Calculated properties

Crystal & Symmetry & System & Theory & Remark & Result & lab value \\
\hline
Fe$_{3}$Ni$_{4}$Pt & No. 12 & - & EAM (force field) & without LO-TO splitting & ω$_{max}$(Γ) 303 cm⁻¹ & - \\
Al$_{3}$As$_{4}$B$_{2}$Sb & No. 8 & - & PET-MAD-S 1.6 (machine-learned potential) & - & formation energy from the elements -0.2 eV/atom & - \\
Co$_{3}$MoNi$_{3}$Ta & No. 38 & - & GGA-PBEsol & - & formation energy from the elements -0.2 eV/atom & - \\
Cr$_{2}$HfV$_{5}$ & No. 139 & - & r²SCAN & - & average volume per atom 14 Å³ per atom & - \\
Ga$_{4}$LaRhSi$_{2}$ & No. 123 & - & HSE & - & average volume per atom 18 Å³ per atom & - \\
ordered Hg$_{0.375}$Zn$_{0.625}$S$_{0.625}$Se$_{0.375}$ & No. 156 & - & MACE-MPA-0 (machine-learned potential) & - & elastic stiffness c44 15.26 GPa; Poisson's ratio (Hill) 0.338; longitudinal wave velocity of the polycrystalline aggregate 3.727 km s⁻¹; v$_{t}$ (polycrystal) 1.843 km s⁻¹; Debye temperature from elastic constants 214.0 K & - \\
Al2S3 & I41md & - & mBEEF & - & electron band mass 0.46 m_0 & - \\
Ti2Ag5 & R-3m & - & TASK & - & D(E) averaged from about 0.2 eV below to about 0.2 eV above E$_{F}$ 0.481 states/eV per atom & - \\
CSi & No. 115 & - & r²SCAN & - & a-axis length 2.920 Å; lattice parameter c 9.911 Å; mass density 3.152 g/cc; average nearest-neighbor distance ⟨d$_{NN}$⟩ 1.799 Å & CSi (α, P63mc): density 3.2 g/cm³ (ceramic, sintered) \\
IrY$_{3}$ & No. 63 & - & PET-MAD-S 1.6 (machine-learned potential) & - & average volume per atom 27 Å³ per atom & - \\
C$_{16}$H$_{22}$N$_{2}$O$_{4}$S & No. 1 & P = 4 GPa & HISS & - & electron band mass 0.73 m_0 & - \\
Ba4AgAuO6 & Cmcm & at 10 GPa & HSE & - & calculated smallest direct gap 2.954 eV & - \\
Kr & No. 229 & - & MVS & - & 50th-percentile optical transition energy 14.36 eV & - \\
CoFe$_{5}$Ni$_{2}$Pd$_{2}$ & No. 123 & (001) plane strained biaxially by +2% & PET-OMat-S (machine-learned potential) & - & strain energy 3.984 meV/atom; average in-plane stress (tensile positive) 2.541 GPa & - \\
Sn5SSe3Te & I4mm & at 1.5 GPa & GAM & - & calculated smallest direct gap 0.466 eV & - \\
BaMnO$_{6}$SrZr & No. 216 & parallel spins & r²SCAN & - & magnetic moment per atom 0.3 μB per atom & - \\
GeNTi$_{2}$ & No. 194 & - & WC & - & D(E) averaged from about 0.2 eV below to about 0.2 eV above E$_{F}$ 0.542 states/eV per atom & - \\
MoPd$_{9}$Ta$_{2}$ & No. 123 & +3.6% equibiaxial strain in (001), other strain components zero & EAM (force field) & - & strain energy 33.91 meV/atom; average in-plane stress (tensile positive) 8.476 GPa & - \\
MgMnSi & No. 129 & - & rVV10 & - & formation energy from the elements -0.2 eV/atom & - \\
Cd$_{6}$OTe$_{5}$ & No. 156 & - & r²SCAN50 & - & calculated smallest direct gap 3.044 eV & - \\
GaMnPd$_{2}$ & No. 225 & - & MACE-MPA-0 (machine-learned potential) & - & average volume per atom 15 Å³ per atom & - \\
BeS$_{3}$Se$_{2}$Zn$_{4}$ & No. 160 & - & LAK & - & hole effective mass m$_{h}$* harmonically averaged over directions 0.464 m_0 & - \\
CuNi$_{4}$SbSn$_{2}$ & No. 139 & - & HSE & - & formation energy from the elements 0.2 eV/atom & - \\
CdMnTe$_{2}$ & No. 8 & - & mBJ & - & magnetic moment per atom 0.0 μB per atom & - \\
Pt$_{6}$YZr & No. 123 & - & HSE & - & D(E) averaged from about 0.2 eV below to about 0.2 eV above E$_{F}$ 0.339 states/eV per atom & - \\
Ce$_{2}$Ir$_{3}$PdSi$_{4}$ & No. 115 & - & HSE & - & D(E) averaged from about 0.2 eV below to about 0.2 eV above E$_{F}$ 0.463 states/eV per atom; electron spin polarization in an energy window around E$_{F}$ 0.37 %; maximum local spin moment 0.955 μ_B & - \\
BaMg$_{2}$O$_{7}$Si$_{2}$ & No. 15 & (001) plane strained biaxially by +3% & r²SCAN & - & maximum first-shell bond length around magnesium 2.298 Å; ε$_{zz}$ (z normal to the (001) plane) -2.225 % & - \\
HfPt$_{2}$S$_{6}$ & No. 162 & - & rev-vdW-DF2 & - & lowest optical-branch frequency at the BZ center (negative for an imaginary mode) -59.47 cm⁻¹ & - \\
C20H14S2 & P21/c & at 3 GPa & DD-RSH-CAM & - & calculated band gap E$_{g}$ 2.1 eV & - \\
Ir$_{3}$Nb$_{4}$Pt & No. 10 & P = 7.5 GPa & r²SCAN & - & D(E) averaged from about 0.2 eV below to about 0.2 eV above E$_{F}$ 0.747 states/eV per atom & - \\
Mn2STe & I-42d & - & PBEsol+DMFT & not the ground state & maximum dynamically screened moment of a d shell in the paramagnetic state 4.801 μ_B; instantaneous d-shell moment (maximum over sites) 4.821 μ_B & - \\
CoB2SnO6 & R-3 & - & r²SCAN & - & average volume per atom 10 Å³ per atom & - \\